formula	system	method	remark	activation energy of non-dissociative desorption at 250 °C (Arrhenius) [eV]	log10 of the prefactor of molecular desorption in s⁻¹ at 250 °C	log10 k_des (k_des in s⁻¹) for desorption of the intact molecule at 150 °C	log10 k_des (k_des in s⁻¹) for desorption of the intact molecule at 250 °C	log10 k_des (k_des in s⁻¹) for desorption of the intact molecule at 350 °C
OH-terminated amorphous SiO2 (4.1 OH nm⁻²)	bis(ethylcyclopentadienyl)ruthenium adsorbed on a full inhibitor layer of methanesulfonic acid (bound by MeSO3H + OH* → CH3SO3* + H2O; 3.4 per nm²), in-plane cell area 1.45 nm²	transition-state theory on r2SCAN+rVV10	not checked against measurements; one patch of a glass that a learned potential made; the slab has a lower form; with estimated vibrations	0.67	18.2	10.3	11.8	12.8